DFT results

With HSE06, we obtain for a Re interstitial in diamond cubic silicon (charge -1, spin 1, about Td symmetry, nucleus: Si with 4 Si at 2.35 to 2.36 Å, 4.49 Å from the atom with the most spin, mean of 12 alike) (remark: sensitive to the k-mesh) a site spin magnetisation (Voronoi-cell integration) of 0.011 electrons, a N$_{s}$↑ − N$_{s}$↓ in the atom's PAW sphere of 0.003 electrons, a N$_{p}$↑ − N$_{p}$↓ in the atom's PAW sphere of 0.001 electrons and a d-orbital spin population in the atom's PAW sphere of 0.001 electrons.